fergusonite lutetium orthotantalate in C2/c / r²SCAN (remark: without LO-TO splitting) / highest zone-center phonon frequency: 824 cm-1
LiNa2F3 in P-3m1 / GGA-PBEsol (remark: without LO-TO splitting) / highest zone-center phonon frequency: 489 cm-1
PbBF5 in Cm / r²SCAN (remark: without LO-TO splitting) / highest zone-center phonon frequency: 1091 cm-1
Sc2ZnSe4 in Pnma / r²SCAN (remark: without LO-TO splitting) / highest zone-center phonon frequency: 306 cm-1
CsBrO3 (caesium bromate) in R3m / r²SCAN (remark: without LO-TO splitting) / highest zone-center phonon frequency: 803 cm-1
thallium indium sulfide-II in R-3m / r2SCAN+rVV10 (remark: without LO-TO splitting) / highest zone-center phonon frequency: 284 cm-1
BiLiS2 in Fd-3m / HSE06 (remark: without LO-TO splitting) / highest zone-center phonon frequency: 264 cm-1
Rb2HgTe2 in C2/m / r2SCAN+rVV10 (remark: without LO-TO splitting) / highest zone-center phonon frequency: 207 cm-1
NaP5 in P21/m / r2SCAN+rVV10 (remark: without LO-TO splitting) / highest zone-center phonon frequency: 513 cm-1
ordered LiSn0.5Ge0.5O2 in C2 / r²SCAN (remark: without LO-TO splitting) / highest zone-center phonon frequency: 753 cm-1
Hf2CsSe3F3 in P-3 / r2SCAN+rVV10 (remark: without LO-TO splitting) / highest zone-center phonon frequency: 581 cm-1
LiBe2(BO3)F2 in R32 / r2SCAN+rVV10 (remark: without LO-TO splitting) / highest zone-center phonon frequency: 1314 cm-1